Simulation summary

According to DD-PBE0, the N_O defect in amorphous InGaZnO4 (at an O site originally bonded to Ga at 1.89 Å, Zn at 2.07 Å, In at 2.13 Å, Zn at 2.15 Å) (remark: a learned potential made the glass; not checked against measurements, and a related check on crystals missed; one site in one model) has a reaction energy of filling the O vacancy (negative if favourable) (from ½N2, charge 0 when empty and -1 when filled, Fermi level at the conduction band minimum) of 0.29 eV and a reaction energy of filling the O vacancy (negative if favourable) (from ½N2, charge +2 when empty and -1 when filled, Fermi level at the conduction band minimum) of -0.10 eV.
According to r²SCAN, one F atom replacing one O atom in amorphous In-Ga-Zn oxide (In:Ga:Zn atomic ratio 1:1:2) (at an O site originally bonded to Zn at 1.92 Å, Zn at 1.95 Å, In at 2.11 Å) (remark: a learned potential made the glass; not checked against measurements; one site in one model) has a reaction energy of filling the O vacancy (negative if favourable) (from ½F2, charge 0 when empty and +1 when filled, Fermi level at the conduction band minimum) of -4.49 eV and a reaction energy of filling the O vacancy (negative if favourable) (from ½F2, charge +2 when empty and +1 when filled, Fermi level at the conduction band minimum) of -4.42 eV.